crystal	symmetry	case	functional	result
SrCd2As2	P-3m1	-	r²SCAN	calculated band gap 0.7 eV
Mg$_{3}$TeSe$_{2}$	Cmc2$_{1}$	-	r2SCAN+rVV10	density 3.51 g/cm³; energy above competing phases 20 meV/atom; cohesive energy 3.53 eV/atom
barium tin nitride Ba$_{3}$SnN	P4/mmm	spin-restricted	r²SCAN	density 5.34 g/cm³; cohesive energy 3.51 eV/atom; states at Fermi level 1.239 per eV per atom
titanium silicide Ti$_{5}$Si$_{4}$	P4$_{1}$2$_{1}$2	-	r²SCAN	calculated band gap 0.0 eV
LaAg2Cd	Fm-3m	-	r²SCAN	energy of formation -0.3 eV per atom
Pt-Be compound Pt$_{3}$Be$_{2}$	P$\bar{3}$m1	-	r²SCAN	shear modulus 79 GPa; Young's modulus 211 GPa
potassium copper selenide KCuSe	P6$_{3}$/mmc	-	r2SCAN+rVV10	density 4.27 g/cm³; energy above competing phases 11 meV/atom; cohesive energy 3.39 eV/atom
Na3Fe5O9	C2/c	(130) surface	r2SCAN+rVV10	surface energy 1.0 J/m²
Bi$_{4}$Te$_{3}$S$_{3}$	R3m	-	rev-vdW-DF2	volume 30 Å³ per atom
actinium sulfide Ac$_{2}$S$_{3}$	Pnma	-	r²SCAN	volume 28 Å³ per atom
La-Rh-Sn compound LaRhSn	P$\bar{6}$2m	-	r²SCAN	bulk modulus 100 GPa
tantalum vanadium carbide TaV$_{2}$C	Cmcm	-	r²SCAN	shear modulus 164 GPa; Young's modulus 409 GPa